- amorphous SiO2 with 4.1 OH per nm², band of the Si-O stretch of OH bonded to Si (mixed with the bend of OH bonded to Si; motion of the slab's own bonds; the highest in wavenumber of 3 such; one mode per cell) at the reacting site before the step O-H* + O-SiMe2(NMe2)* → (O)2SiMe2* + HNMe2 (earlier: SiMe2(NMe2)2 binds at O-H and loses NMe2 as HNMe2), 1.5 nm² cell: DFT (PBEsol) (remark: not checked against measurements; one small patch, and a learned potential made the glass) infrared band strength per cell for out-of-plane polarisation 0.1 km/mol